[r2SCAN meta-GGA] In2AlF6(010) (C2/m, monoclinic), 3.6 Å film: surface energy = 0.32 J/m²
[DFT (PBEsol)] Sc2SbS (R3m), (11-20) surface, 5.6 Å film: surface energy = 1.15 J/m²
[DFT (PBEsol)] CaSb(11-20) (R3m, rhombohedral), 7.2 Å film: surface energy = 0.76 J/m²
[r2SCAN meta-GGA] Nb5Pd4Au(110) (P4/mmm, tetragonal), 5.9 Å film: surface energy = 2.15 J/m²
[r2SCAN meta-GGA] ScIrGa2(110) (Cmcm, orthorhombic), 11.5 Å film: surface energy = 1.82 J/m²
[HSE06 hybrid DFT] CaPtP(11-20) (P6_3/mmc, hexagonal), 4.0 Å film (remark: doubtful: it includes the strain energy of another functional's geometry): surface energy = 1.14 J/m²
[DFT-LDA] KRhSe2(10-10) (P-3m1, trigonal), 9.9 Å film (remark: doubtful: it includes the strain energy of another functional's geometry): surface energy = 0.64 J/m²
[MACE-MPA-0 (machine-learned potential)] Rb2CrCl4(100) (I4/mmm, tetragonal), 9.9 Å film: surface energy = 0.19 J/m²